r2SCAN with HSE06 band edges run on AgGaGeS4 in I-4, #82, Pr at the Ag position, under the most favorable growth conditions for the defect finished: formation energy for E_F in the middle of the band gap = 2.30 eV
HSE06 run on rock-salt calcium monoselenide in Fm-3m, no. 225, Eu_Ca defect finished: (+1/0) donor level above the valence band = 0.69 eV, (+1/0) donor level below the conduction band = 2.27 eV
r2SCAN with HSE06 band edges run on Ca2TiO4 in Pnma, interstitial H, in the growth that favours it most finished: formation energy for E_F in the middle of the band gap = 0.99 eV
r2SCAN+rVV10 run on Sb2S6O21 in P-1, no. 2, (012) surface, outermost layer O (out of SbSO), subsurface SO (out of SO4), 2 O, Sb (out of SbO), a half-occupied layer of O, O (out of SbO), SO, S, 3 O (out of SO4), O, 3 O, O, S2O6, SbS (out of SbSO) and SbSO, from the bulk band edges finished: CBM depth below vacuum = 3.70 eV